First-principles data

With r²SCAN, we obtain for BaSrTiGeO6 in F-43m a volume of 12 Å³ per atom. With r²SCAN, we obtain for Gd4Th3O12 in P-1 a formation energy of -3.9 eV per atom. With r²SCAN+rVV10, we obtain for Ag2 Cl13 Ga3 in P1, #1 a formation energy of -1.1 eV per atom. With HSE06+D3, we obtain for F4 Rb2 Ru1 S1 in P4/mmm, #123 a magnetic moment of 0.2 μB per atom.